Task: estimate the PET-OMAD-S (machine-learned potential) result for TaNb3S10 (P1).
Answer: Voigt–Reuss–Hill shear modulus 27.07 GPa, VRH-averaged elastic modulus E 65.70 GPa, maximum phonon frequency at Γ (simulation cell) 435.7 cm-1, E_mix (ref. Ta2S5 and Nb2S5, both C2/c) -0.487 meV per atom, νH 0.213 and longitudinal sound speed in the polycrystalline material 4.043 km s⁻¹

Task: estimate the r2SCAN+SOC result for a neutral Rh-on-Zn antisite defect (Rh_Zn) in RhZnSn (F-43m) (supercell of 24 atoms).
Answer: DOS near EF (about ±0.4 eV) 0.526 states/eV per atom

Q: What does r2SCAN meta-GGA give for Zn replacing Al (Zn_Al) (site 1 of 3) in Mg5Al9 (R-3m) (1 out of 36)?
A: The DOS near EF (about ±0.4 eV) is 0.388 states/eV per atom.

Q: What does DFT (PBEsol) give for the (010) facet of BaVSn2F8 (P-1) (film thickness 11.0 Å)?
A: The highest spin moment of any atom is 2.195 μB.

Task: estimate the HSE06+D3(BJ) result for a sheet of MgSc2Br6 (C2/m) (3 layers).
Answer: DOS near EF (about ±0.2 eV) 0.477 states/eV per atom

Q: What does r2SCAN+SOC give for a neutral Nb-on-Ru antisite in Ta2NbWRu2 (Cmmm) (24-atom cell, from the pure elements)?
A: The defect formation energy is 0.07 eV.

Q: What does mBEEF give for a 2D sheet of InAsS3?
A: The ionization potential (IP) is 6.32 eV.

Q: What does HSE06 hybrid DFT give for Si replacing P (Si_P) (next to 1 B) in GaBPSb (Cm) (1 out of 6)?
A: The DOS near EF (about ±0.4 eV) is 0.096 states/eV per atom.

Q: What does HSE06 hybrid DFT give for the (001) facet of cotunnite plumbous chloride (film thickness 5.0 Å)?
A: The ionization potential (IP) is 8.13 eV.

Task: estimate the HSE06 hybrid DFT result for Mn5Rh (P-62m).
Answer: computed bandgap energy 0.00 eV

Q: What does HSE06 hybrid DFT give for N substituting for O (site 3 of 7) in GeSi4O10 (Cm) (1 in 20)?
A: The energy of substitution is 5.38 eV.

Task: estimate the SevenNet-0 (machine-learned potential) result for Sb replacing Si (Sb_Si) (6-fold site) in Zr2Ni12Si7 (P-3) (1 out of 14).
Answer: energy of substitution 1.30 eV